Computed values

optB88-vdW//rev-vdW-DF2 predicts that the reaction Rh(acac)(cod)(g) + 63/2 O3(g) → Rh(s) + 11 CO2(g) + 2 CO(g) + 63/2 O2(g) + 19/2 H2O(g) (acac: acetylacetonate, cod: 1,5-cyclooctadiene) (remark: this method missed its lab check, putting depositions too far uphill) has an electronic reaction energy of -105.57 eV, a reaction free energy with each gas at 1 bar (200 °C) of -120.51 eV, a reaction free energy with each gas at 1 bar (300 °C) of -123.69 eV and a reaction free energy with each gas at 1 bar (400 °C) of -126.80 eV.
RPBE//rev-vdW-DF2 gives the reaction MoOCl3(g) + 3/2 HCHO(g) → Mo(s) + CO2(g) + 1/2 CO(g) + 3 HCl(g) (remark: this method missed its lab check, putting depositions too far uphill) an electronic reaction energy of 0.47 eV, a reaction free energy with each gas at 1 bar (200 °C) of -0.67 eV, a reaction free energy with each gas at 1 bar (300 °C) of -0.88 eV and a reaction free energy with each gas at 1 bar (400 °C) of -1.08 eV.
rev-vdW-DF2 predicts that the reaction Nb(CH3)3Cl2(g) + 6 SiH2I2(g) → NbSi2(s) + 3 SiI4(g) + SiCl2(g) + 9/2 H2(g) + 3 CH4(g) (remark: this method missed its lab check, putting depositions too far uphill) has an electronic reaction energy of -3.48 eV, a reaction free energy with each gas at 1 bar (200 °C) of -5.18 eV, a reaction free energy with each gas at 1 bar (300 °C) of -5.54 eV and a reaction free energy with each gas at 1 bar (400 °C) of -5.90 eV.
rev-vdW-DF2 predicts that the reaction 3 Al(C2H5)3(g) + IrF6(g) → IrAl(s) + 2 AlF3(g) + 9 C2H4(g) + 9/2 H2(g) (remark: this method missed its lab check, putting depositions too far uphill) has an electronic reaction energy of -7.31 eV, a reaction free energy with each gas at 1 bar (200 °C) of -15.79 eV, a reaction free energy with each gas at 1 bar (300 °C) of -17.28 eV and a reaction free energy with each gas at 1 bar (400 °C) of -18.76 eV.
optB88-vdW//rev-vdW-DF2 gives the reaction RuH2(PF3)4(g) → Ru(s) + 4 PF3(g) + H2(g) (remark: this method missed its lab check, putting depositions too far uphill) an electronic reaction energy of 2.10 eV, a reaction free energy with each gas at 1 bar (200 °C) of -1.07 eV, a reaction free energy with each gas at 1 bar (300 °C) of -1.67 eV and a reaction free energy with each gas at 1 bar (400 °C) of -2.25 eV.
RPBE//rev-vdW-DF2 gives the reaction WCl5(g) + 9 SiH3Cl(g) → WSi2(s) + 7 SiCl2(g) + 27/2 H2(g) (remark: this method missed its lab check, putting depositions too far uphill) an electronic reaction energy of 5.17 eV, a reaction free energy with each gas at 1 bar (200 °C) of -1.68 eV, a reaction free energy with each gas at 1 bar (300 °C) of -2.94 eV and a reaction free energy with each gas at 1 bar (400 °C) of -4.22 eV.
RPBE//rev-vdW-DF2 gives the reaction IrCp(CO)2(g) + 29/2 H2O2(g) → Ir(s) + 7 CO2(g) + 17 H2O(g) (remark: this method missed its lab check, putting depositions too far uphill) an electronic reaction energy of -47.20 eV, a reaction free energy with each gas at 1 bar (200 °C) of -52.68 eV, a reaction free energy with each gas at 1 bar (300 °C) of -53.77 eV and a reaction free energy with each gas at 1 bar (400 °C) of -54.83 eV.
optB88-vdW//rev-vdW-DF2 predicts that the reaction TiBr4(g) + 7/2 [AlH(CH3)2]2(g) → TiAl2(s) + 4 Al(CH3)2Br(g) + AlH2(CH3)(g) + 5 CH4(g) (remark: this method missed its lab check, putting depositions too far uphill) has an electronic reaction energy of -0.77 eV, a reaction free energy with each gas at 1 bar (200 °C) of -4.11 eV, a reaction free energy with each gas at 1 bar (300 °C) of -4.83 eV and a reaction free energy with each gas at 1 bar (400 °C) of -5.53 eV.
optB88-vdW//rev-vdW-DF2 gives the reaction 7/2 NiSi(s) + SiH3N(CH3)2(g) → 7/4 Ni2Si(s) + 1/4 Si3N4(s) + 2 SiC(s) + 9/2 H2(g) (remark: not checked against measurements) an electronic reaction energy of -1.69 eV, a reaction free energy with each gas at 1 bar (200 °C) of -3.96 eV, a reaction free energy with each gas at 1 bar (300 °C) of -4.29 eV and a reaction free energy with each gas at 1 bar (400 °C) of -4.62 eV.
r2SCAN+rVV10//rev-vdW-DF2 gives MoSi2 deposition via MoO2Br2(g) + 3 SiH4(g) → MoSi2(s) + SiBr2(g) + 4 H2(g) + 2 H2O(g) (remark: this method missed its lab check, putting depositions too far uphill) an electronic reaction energy of -1.32 eV, a reaction free energy with each gas at 1 bar (200 °C) of -2.77 eV, a reaction free energy with each gas at 1 bar (300 °C) of -3.10 eV and a reaction free energy with each gas at 1 bar (400 °C) of -3.45 eV.
rev-vdW-DF2 gives the reaction Ni(tmeda)Cl2(g) + Si3H8(g) → NiSi2(s) + tmeda(g) + SiCl2(g) + 4 H2(g) (tmeda: tetramethylethylenediamine) (remark: this method missed its lab check, putting depositions too far uphill) an electronic reaction energy of -1.15 eV, a reaction free energy with each gas at 1 bar (200 °C) of -3.75 eV, a reaction free energy with each gas at 1 bar (300 °C) of -4.23 eV and a reaction free energy with each gas at 1 bar (400 °C) of -4.71 eV.
r2SCAN+rVV10//rev-vdW-DF2 predicts that the reaction of Ni(PF3)4(g) with SiH2Cl2(g) to give NiSi(s), 4 PF3(g) and 2 HCl(g) (remark: this method missed its lab check, putting depositions too far uphill) has an electronic reaction energy of 3.16 eV, a reaction free energy with each gas at 1 bar (200 °C) of 0.08 eV, a reaction free energy with each gas at 1 bar (300 °C) of -0.50 eV and a reaction free energy with each gas at 1 bar (400 °C) of -1.07 eV.
rev-vdW-DF2 predicts that the reaction Ta(CH3)3Cl2(g) + 2 SiCl4(g) + 13/2 H2(g) → TaSi2(s) + 3 CH4(g) + 10 HCl(g) (remark: this method missed its lab check, putting depositions too far uphill) has an electronic reaction energy of 3.64 eV, a reaction free energy with each gas at 1 bar (200 °C) of 1.56 eV, a reaction free energy with each gas at 1 bar (300 °C) of 1.08 eV and a reaction free energy with each gas at 1 bar (400 °C) of 0.61 eV.
r2SCAN+rVV10//rev-vdW-DF2 gives the reaction 1/2 [RhCl(CO)2]2(g) + 2 SiH2I2(g) → RhSi(s) + SiI4(g) + 2 CO(g) + 3/2 H2(g) + HCl(g) (remark: this method missed its lab check, putting depositions too far uphill) an electronic reaction energy of -0.07 eV, a reaction free energy with each gas at 1 bar (200 °C) of -1.89 eV, a reaction free energy with each gas at 1 bar (300 °C) of -2.23 eV and a reaction free energy with each gas at 1 bar (400 °C) of -2.57 eV.
RPBE//rev-vdW-DF2 gives the reaction Ti(CH3)Cl3(g) + 5/2 [AlI3]2(g) + 13/2 H2(g) → Al3Ti(s) + AlCl3(g) + Al(CH3)I2(g) + 13 HI(g) (remark: this method missed its lab check, putting depositions too far uphill) an electronic reaction energy of 12.11 eV, a reaction free energy with each gas at 1 bar (200 °C) of 8.06 eV, a reaction free energy with each gas at 1 bar (300 °C) of 7.31 eV and a reaction free energy with each gas at 1 bar (400 °C) of 6.59 eV.
RPBE//rev-vdW-DF2 gives the reaction 1/2 [CoCl2]2(g) + 5/2 SiH3N(CH3)2(g) → CoSi2(s) + 1/2 SiCl4(g) + 5/2 HN(CH3)2(g) + 5/2 H2(g) (remark: this method missed its lab check, putting depositions too far uphill) an electronic reaction energy of -2.88 eV, a reaction free energy with each gas at 1 bar (200 °C) of -3.83 eV, a reaction free energy with each gas at 1 bar (300 °C) of -4.04 eV and a reaction free energy with each gas at 1 bar (400 °C) of -4.25 eV.